Compound  Space group  System  Theory  Remark  Result  expt.
monoclinic TaLaO$_4$  -  Y-on-La substitution (Y$_{\mathrm{La}}$), 12.5% Y  HSE06 hybrid DFT  -  calculated largest energy gap near the Fermi level 5.095 eV; calculated energy of the lowest unoccupied state relative to the highest occupied state 5.095 eV  -
SnAg$_2$SiTe$_4$  Fmm2  Cu-on-Sn substitution (Cu$_{\mathrm{Sn}}$), 1 in 4  HSE06 hybrid DFT  -  calculated largest energy gap near the Fermi level 0.609 eV; calculated energy of the lowest unoccupied state relative to the highest occupied state 0.000 eV  -
chalcopyrite GaAgS$_2$  -  Pt-on-Ga substitution (Pt$_{\mathrm{Ga}}$), 1 in 8  DFT (PBEsol)  doubtful: the moment doesn't fit the electron count, so bands are partly filled on this k-mesh  calculated largest energy gap near the Fermi level 0.207 eV; calculated energy of the lowest unoccupied state relative to the highest occupied state 0.000 eV  undoped GaAgS2 (I-42d): band gap 2.56 eV
lithium lanthanum molybdenum oxide LiLa$_2$MoO$_6$  P2$_1$/c  neutral missing Li atom (v$_{\mathrm{Li}}$), 40-atom cell  HSE06 hybrid DFT  -  calculated largest energy gap near the Fermi level 2.139 eV; calculated energy of the lowest unoccupied state relative to the highest occupied state 1.362 eV; M$_{tot}$ per cell 3 μ_B; highest spin moment of any atom 0.555 μ_B  -
Gd3Cu3Sb4  I-43d  -  HISS  doubtful  calculated largest energy gap near the Fermi level 0.533 eV; calculated energy of the lowest unoccupied state relative to the highest occupied state 0.533 eV  -
AgAl3As2Te2  P-4m2  I substituting for Te, 1 in 8  vdW-DF2  -  calculated largest energy gap near the Fermi level 0.663 eV; calculated energy of the lowest unoccupied state relative to the highest occupied state 0.000 eV  -
Mg2Zn5O7  Imm2  Hg substituting for Zn (site 1 of 3), 1 in 10  RS-DDH  -  calculated largest energy gap near the Fermi level 3.137 eV; calculated energy of the lowest unoccupied state relative to the highest occupied state 3.137 eV  -
nickel vanadium oxide NiVO$_4$  Imma  W-on-vanadium substitution (W$_{\mathrm{V}}$), 1 in 6  M08-HX  doubtful  calculated largest energy gap near the Fermi level 2.171 eV; calculated energy of the lowest unoccupied state relative to the highest occupied state 2.171 eV  -